Calculated properties

We ran PBEsol on the (1 1 0) surface plane of orthorhombic TiGeSi (F222) (4.2 Å film) (remark: doubtful) and found that its WF is 3.9 eV.